First-principles data

Compound	Symmetry	Method	Result
InMg4Sr5	P4/mmm	r²SCAN	unscreened plasma frequency 4.09 eV; rms band velocity at the Fermi level 5.33 ×10⁵ m/s; λ × ρ_0 17.2 ×10⁻¹⁶ Ω m²; lowest plasma frequency ω_p 3.69 eV; ħω_p (max) 4.28 eV; electrical resistivity times electron mean free path (ρ·λ) for transport along the best axis 15.5 ×10⁻¹⁶ Ω m²
AlNaO5U	C2/c	HSE06	theoretical E_g (direct) 3.92 eV; theoretical band gap in the presence of spin-orbit coupling 3.51 eV; theoretical minimum vertical band gap in the presence of SOC 3.52 eV
Hf3Pd2Zn4	C2/m	r²SCAN	distance between nearest zinc atoms 2.53 Å; d_NN(Pd–Zn) 2.59 Å; distance between nearest hafnium atoms 2.86 Å
Ni6SiSe2	I4mm	r²SCAN	unscreened plasma frequency 2.32 eV; rms band velocity at the Fermi level 2.58 ×10⁵ m/s; λ × ρ_0 26.0 ×10⁻¹⁶ Ω m²; lowest plasma frequency ω_p 1.02 eV; ħω_p (max) 2.75 eV; electrical resistivity times electron mean free path (ρ·λ) for transport along the best axis 18.8 ×10⁻¹⁶ Ω m²